Calculated properties

At the r2SCAN shifted to the HSE06 gap + spin-orbit coupling level, monoclinic Ca₂YAgTe₄ [#10] shows a refractive index at long wavelengths of 2.75, an electronic permittivity of 7.54, a refractive index at 589 nm of 3.12, a birefringence at long wavelengths of 0.043, a birefringence at 589 nm of 0.122 and an onset of direct absorption at 1 per μm of 2.22 eV.
According to r2SCAN, rhombohedral CaRuF₆ [#148] has a mean electron mass of 18.00 m_e.
According to r2SCAN, tetragonal ordered RhIn₀.₇₅Ga₀.₂₅ [#123] has an absorption of a small sphere in water (400 to 700 nm) of 19 μm²/μm³ and an absorption of a small sphere in water (700 to 1350 nm) of 6.3 μm²/μm³.
According to HSE06, monoclinic K₂NiIO₆ [#12] has a sizes of the largest moments within atomic spheres (Ni) of 0.87 μB.
At the r2SCAN shifted to the HSE06 gap level, monoclinic InB₃O₆ [#5] shows an onset of direct absorption at 1 per μm of 5.98 eV, a calculated onset above band gap of 0.71 eV, an onset of direct absorption at 10 per μm of 7.03 eV, a direct absorption at 589 nm of 0.00 per μm and an efficiency of an ideal solar cell 0.5 μm thick by direct absorption of 0.0 %.
According to r2SCAN, tetragonal K₂H₂S [#139] has an energy above hull of 0.0 meV/atom, a cohesive energy of 2.63 eV/atom and a density of 1.82 g/cm³.
According to r2SCAN+U, cubic Mn₂Am₂O₇ [#227] has a states at the Fermi level of 0.44 per eV per atom.
According to r2SCAN, monoclinic barium peroxide [#14] has a nearest neighbours (O–O) of 1.48 Å and a nearest neighbours (Ba–O) of 2.60 Å.
At the r2SCAN level, monoclinic PrSc₃S₆ [#11] shows an energy of formation of -2.23 eV/atom.
As measured, Zn3P2 (P42/nmc) has a formation enthalpy of -159 kJ/mol (298 K, relative to white phosphorus). At the r2SCAN level, cubic zinc phosphide [#206] shows an energy of formation of -0.25 eV/atom.
At the r2SCAN level, Zr8C4ON3 [R-3m] shows a field gradient Vzz (O) of -0.64 ×10²¹ V/m², a field gradient's asymmetry (O) of 0.00, a quadrupole coupling size (O) of 0.393 MHz, a highest NQR line (O) of 0.118 MHz, a field gradient Vzz (N) of -0.56 ×10²¹ V/m² and a field gradient's asymmetry (N) of 0.69.
At the HSE06 level, monoclinic CsKHfS₃ [#15] shows a calculated least direct gap of 3.35 eV, a calculated band gap with spin-orbit coupling of 3.20 eV and a calculated least direct gap with spin-orbit coupling of 3.34 eV.
According to r2SCAN, tetragonal Rh₂AuGa₂ [#127] has a bulk modulus of 182 GPa.
According to r2SCAN, tetragonal La₂Rh₄SnP₃ [#115] has a unscreened plasma energy of free electrons of 3.52 eV, a least unscreened plasma energy over polarisations of 2.92 eV, a lowest plasmon of 15.90 eV, a sunlight absorbed by an opaque piece of 48 %, a daylight through a 10 nm film of 31 % and a width of hyperbolic range of 0.00 eV.
At the r2SCAN+rVV10 level, hexagonal SrNiSb [#194] shows a quadrupole coupling size (Ni) of 2.79 MHz, a highest NQR line (Ni) of 1.39 MHz, a field gradient Vzz (Sb) of -0.88 ×10²¹ V/m², a field gradient's asymmetry (Sb) of 0.00, a quadrupole coupling size (Sb) of 11.5 MHz and a highest NQR line (Sb) of 3.45 MHz.
According to r2SCAN+rVV10, orthorhombic Na₃TlAt₄ [#65] has an energy of formation of -1.07 eV/atom.